Computed values

Cd2Ti5 (C2/m, #12) | r²SCAN | average Cd-site bond length (12 nearest neighbors) 2.947 Å